{"compound": "(101)-oriented α-cristobalite SiO2 with a single-silanol surface concentration of 4.9 × 10¹⁴ cm⁻²", "system": "O atom (in C5H15N2O3Sn; bonded to O and Sn) of the adsorbed product of the step O-SnMe(NMe2)2* + O3 → O-Sn(NMe2)2(OOOMe)* (earlier: SnMe(NMe2)3 binds at O-H and loses NMe2 as HNMe2), θ = 0.61 nm⁻²", "method": "r2SCAN on r2SCAN+rVV10 geometries", "remark": "the product may have lower forms", "Bader charge of O (ground state) [e]": -0.59}
{"compound": "ordered Hf0.5Zr0.5O2", "space_group": "Pc", "system": "carbon–titanium complex (CO–TiHf), polar orthorhombic phase, alternating Hf/Zr (001) layers, charge state -2, O site coordinated by 2 Hf (2.12–2.24 Å) and 2 Zr (2.15–2.26 Å)", "method": "DFT-r2SCAN", "Bader charge of O (one atom 3.0 Å from the defect's centre) [e]": -1.32, "Bader charge of O (mean over 2 atoms 3.3 Å from the defect's centre) [e]": -1.31, "Bader charge of O (mean over 2 atoms 3.4 Å from the defect's centre) [e]": -1.33, "Bader charge of O (one atom 3.6 Å from the defect's centre) [e]": -1.34, "Bader charge of O (one atom 4.9 Å from the defect's centre) [e]": -1.33}
{"compound": "fluorinated wurtzite-phase ZnO(10-10) carrying 11.9 F/nm²", "system": "surface O atom (bonded to 2 Zn, and to Ti of the adsorbate; 1.6 Å below the adsorbate-free surface's top heavy atom) beside reacted TiCl4 (split into Cl3Ti (on F, O and Zn) and Cl (on Zn)), θ = 0.75 nm⁻²", "method": "r2SCAN on r2SCAN+rVV10 geometries", "remark": "the surface is metastable, as it has a lower form; other products may be lower", "Bader charge of O (ground state) [e]": -1.16, "Bader charge of O (with the core hole, counting its charge) [e]": -0.75}
{"compound": "fluorinated monoclinic HfO2(001), with 7.6 bridging F per nm²", "system": "surface O atom (bonded to 2 Hf, and to B of the adsorbate; 0.2 Å below the adsorbate-free surface's top heavy atom) beside intact adsorbed BF3, coverage 0.95 per nm²", "method": "r2SCAN on r2SCAN+rVV10 geometries", "remark": "one of several forms of this termination; the surface is metastable, as it has a lower form", "Bader charge of O (ground state) [e]": -1.41, "Bader charge of O (with the core hole, counting its charge) [e]": -0.83}
{"compound": "hydroxylated (0001) surface of α-Al2O3 with a bridging OH density of 15.3 nm⁻²", "system": "surface O atom (bonded to H and 2 Al, and to Ga of the adsorbate; donating 2 H bonds to O; 0.2 Å above the adsorbate-free surface's top heavy atom; one of 2 alike) beside reacted Ga2Cl6 (split into 2 × Cl3Ga (on O)), θ = 0.73 nm⁻²", "method": "r2SCAN on r2SCAN+rVV10 geometries", "remark": "other products may be lower", "Bader charge of O (ground state) [e]": -1.44, "Bader charge of O (with the core hole, counting its charge) [e]": -0.95, "range of the initial-state O 1s shifts over the like atoms (highest less lowest) [eV]": 0.08}
{"compound": "bixbyite In2O3", "system": "titanium–oxygen complex (Ti_In–O_i), In site (6 × O, 2.13–2.23 Å), q = -1", "method": "DFT-r2SCAN", "Bader charge of O (one atom 0.9 Å from the defect's centre) [e]": -1.15, "Bader charge of O (one atom 2.0 Å from the defect's centre) [e]": -1.22, "Bader charge of O (mean over 2 atoms 2.1 Å from the defect's centre) [e]": -1.27, "Bader charge of O (one atom 2.5 Å from the defect's centre) [e]": -1.29, "Bader charge of In (one atom 2.7 Å from the defect's centre) [e]": 1.97, "Bader charge of In (one atom 2.8 Å from the defect's centre) [e]": 1.95}
{"compound": "rutile (TiO2)", "system": "substitutional nickel impurity at the titanium site (NiTi), defect charge of 0", "method": "DFT-r2SCAN", "remark": "metastable, as the same atoms form a lower defect; the ground state's spin is unsure", "Bader charge of O (mean over 6 atoms 1.9 Å from the defect's centre) [e]": -1.04, "Bader charge of Ti (mean over 2 atoms 2.9 Å from the defect's centre) [e]": 2.35, "Bader charge of Ti (mean over 3 atoms 3.5 Å from the defect's centre) [e]": 2.34, "Bader charge of O (mean over 4 atoms 3.5 Å from the defect's centre) [e]": -1.17, "Bader charge of O (mean over 2 atoms 5.4 Å from the defect's centre) [e]": -1.18}
{"compound": "hydroxylated monoclinic ZrO2 (-111) facet with 4.5 μ-OH groups per nm²", "system": "surface O atom (bonded to 3 Zr, and to Ti of the adsorbate; 1.0 Å below the adsorbate-free surface's top heavy atom) beside the adsorbed product of the step O-H* + Ti(NMe2)4 → O-Ti(NMe2)3* + HNMe2, θ = 0.75 nm⁻²", "method": "r2SCAN on r2SCAN+rVV10 geometries", "remark": "the product may have lower forms", "Bader charge of O (ground state) [e]": -1.34, "Bader charge of O (with the core hole, counting its charge) [e]": -0.84}
{"compound": "a-Ta2O5 (4.7 OH/nm²)", "system": "surface O atom (bonded to 2 Ta; 1.9 Å below the adsorbate-free surface's top heavy atom) beside the adsorbed product of the step O-H* + O-Ta(NMe2)4* → (O)2Ta(NMe2)3* + HNMe2 (earlier: Ta(NMe2)5 binds at O-H and loses NMe2 as HNMe2), θ = 0.79 nm⁻²", "method": "r2SCAN on r2SCAN+rVV10 geometries", "remark": "one small patch, and a learned potential made the glass; the surface is metastable, as it has a lower form; the product may have lower forms", "Bader charge of O (ground state) [e]": -1.19, "Bader charge of O (with the core hole, counting its charge) [e]": -0.73}
{"compound": "pristine iridium (111) substrate", "system": "O atom (bonded to 3 Ir of the surface) of the adsorbed product of the step OMe* → O* + CH3* (earlier: OMe is adsorbed alone), θ = 0.98 nm⁻²", "method": "r2SCAN on r2SCAN+rVV10 geometries", "remark": "the product may have lower forms", "Bader charge of O (ground state) [e]": -0.78, "Bader charge of O (with the core hole, counting its charge) [e]": -0.62, "adsorbate's gain of Bader electrons with the core hole (which overstates the charge transfer)": 0.86}
{"compound": "clean (0001) surface of hexagonal La2O3", "system": "O atom (bonded to C, and to 2 La of the surface) of intact adsorbed HCOOH, θ = 0.83 nm⁻²", "method": "r2SCAN on r2SCAN+rVV10 geometries", "remark": "at best metastable, as a reacted form is lower; a bond of the surface opens", "Bader charge of O (ground state) [e]": -1.31}
{"compound": "zinc-blende ZnS(110), with one H2S for each top Zn, a third of them split into SH and H", "system": "O atom (in OH; bonded to H, and to S of the surface; accepting an H bond from S, donating an H bond to S) of reacted atomic O (turned into OH (with H from the slab, on S)), coverage 0.82 per nm²", "method": "r2SCAN on r2SCAN+rVV10 geometries", "remark": "the surface is metastable, as it has a lower form; other products may be lower", "Bader charge of O (ground state) [e]": -1.20}
{"compound": "cubic Y2O3", "system": "germanium–nitrogen complex (GeY–NO), Y site (6 × O, 2.25–2.33 Å), q = 0", "method": "DFT-r2SCAN", "Bader charge of O (one atom 5.0 Å from the defect's centre) [e]": -1.46}
{"compound": "HfSiO4", "space_group": "I41/amd", "system": "P on Si's site next to a vacancy of O, charge -1", "method": "DFT-r2SCAN", "Bader charge of O (mean over 2 atoms 1.9 Å from the defect's centre) [e]": -1.42, "Bader charge of O (one atom 2.2 Å from the defect's centre) [e]": -1.21, "Bader charge of Hf (one atom 2.8 Å from the defect's centre) [e]": 2.67, "Bader charge of Si (one atom 2.9 Å from the defect's centre) [e]": 3.09, "Bader charge of Hf (one atom 2.9 Å from the defect's centre) [e]": 2.66, "Bader charge of O (mean over 2 atoms 3.1 Å from the defect's centre) [e]": -1.46}
{"compound": "orthorhombic-phase Hf0.5Zr0.5O2 with TiN(111) top and bottom electrodes and 5.6 O atoms added per nm²", "system": "O atom (bonded to 1 Ti at 1.91 Å and 2 Zr at 2.01 to 2.13 Å; 2.5 Å from the defect's centre; 1.9 Å into the orthorhombic Hf0.5Zr0.5O2 from the electrode's outer plane that the polarization points away from) at interstitial O (1.5 Å into the orthorhombic Hf0.5Zr0.5O2 from the electrode's outer plane that the polarization points away from) in a stack", "method": "DFT-r2SCAN", "remark": "one small model of the interface; the oxide has a head-to-head domain wall; includes a wider rearrangement of the stack; atoms move off their sites", "Bader charge of O (ground state) [e]": -1.27, "gain of electrons on the atom with a core hole (in the bands within about 1 eV of the Fermi level)": -0.01}
{"compound": "bare AlN(10-10)", "system": "O atom (in C6O5W; bonded to C; 5.1 Å above the adsorbate-free surface's top heavy atom) of reacted W(CO)6 (split into C6O5W (on Al and N) and O (on Al)), coverage 1.08 per nm²", "method": "r2SCAN on r2SCAN+rVV10 geometries", "remark": "other products may be lower", "Bader charge of O (ground state) [e]": -1.11}